First-principles data

ZrI2Cl (space group Ama2) by r2SCAN+D3(BJ) -> formation energy per atom -1.60 eV/atom
GaAlCuAgSe2Te2 (space group P2), 2 + 2 superlattice by PET-OMat-S+D3(BJ) (machine-learned potential) -> G_VRH 18.98 GPa, polycrystalline Young's modulus (Hill) 51.15 GPa, VRH Poisson's ratio 0.347, aggregate compressional wave velocity VP 3.836 km/s, transverse sound velocity vt of the polycrystalline aggregate 1.855 km/s, elastic Debye temperature θD 210.5 K
GaHg3Ba4 (space group Pmm2) by hybrid DFT (HSE06) -> formation energy per atom -0.46 eV/atom
Cr2Fe4CoRu (space group P-4m2), 1 + 1 superlattice by DFT (PBEsol) (remark: doubtful: the cells may be in different spin or electronic states, so their differences needn't come from the stated change) -> D(E) averaged from about 0.4 eV below to about 0.4 eV above EF 1.266 states/eV per atom, spin polarization P close to the Fermi level 4.60 %, highest spin magnetic moment among all atomic sites 1.350 μ_B